AuBe (P2<sub>1</sub>3); PET-OMAD-S (machine-learned potential); enthalpy of formation: -0.21 eV atom⁻¹
HfSn<sub>2</sub>S<sub>5</sub>Se (Cm), two-dimensional (2D) nanosheet, 1L nanosheet; PBE+D3(BJ); enthalpy of formation: -0.75 eV atom⁻¹
ordered Ga<sub>0.4</sub>Al<sub>0.6</sub>As<sub>0.8</sub>Sb<sub>0.2</sub> (R3m); PET-MAD-S 1.6 (machine-learned potential); enthalpy of formation: -0.49 eV atom⁻¹
Ga3AsSb2 (I-4m2); AM05 (remark: doubtful: it includes the strain energy of another functional's geometry); enthalpy of formation: -0.17 eV atom⁻¹
Na<sub>4</sub>MgTe<sub>2</sub>Cl<sub>2</sub> (I4/mmm); DFT (r2SCAN); enthalpy of formation: -1.39 eV atom⁻¹
In2GaSb3 (Pm); MACE-MPA-0 (machine-learned potential); enthalpy of formation: -0.13 eV atom⁻¹
ScMo<sub>2</sub>Ga<sub>4</sub> (I4/mmm); DFT (PBEsol); enthalpy of formation: -0.38 eV atom⁻¹
Pb<sub>6</sub>S<sub>5</sub>Se (C2/m); DFT (r2SCAN) (remark: doubtful: it includes the strain energy of another functional's geometry); enthalpy of formation: -0.68 eV atom⁻¹